Calculated properties

MoS$_2$Se$_2$Ta (space group #156), neutral v$_\text{Ta}$ center, relative to the pure elements, supercell of 24 atoms; PBE+D3(BJ); formation energy 4.4 eV